DFT results

crystal  case  functional  remark  net growth per cycle (GPC) of Rh at 300 °C [atoms/nm²]  net growth per cycle (GPC) of Rh at 400 °C [atoms/nm²]
thermal ALD growth of Rh on the Rh(111) surface with (η5-C5H5)Rh(η4-C4H6), CH3CH2I and H2 pulsed in that order  doses: 10 Pa for 2 s then 100 Pa for 10 s then 100 Pa for 10 s, with 5 s purges  a mean-field microkinetic model on RPBE//rev-vdW-DF2 (worse than guessing on published processes)  this model missed its lab check; the precursor already loosens a ligand as it lands; the model has no sink for the precursor's carbon, so any that stays limits growth; self-limited growth, with solid C favoured  0.16  0.54